When an O atom (bonded to 1 Ga and 3 Zn; 3.55 Å from the defect) at an O vacancy (charge +2; the missing O was bonded to 1 In, 1 Ga and 2 Zn; nearest metals Ga at 2.0 Å, Zn at 2.1 Å, Zn at 2.2 Å, In at 2.4 Å and Ga at 3.5 Å) in amorphous InGaZnO4 is calculated with LAK on r²SCAN geometries (remark: such values missed their lab check; a learned potential made the glass), the ¹⁷O quadrupolar coupling constant C_Q is -2.43 MHz.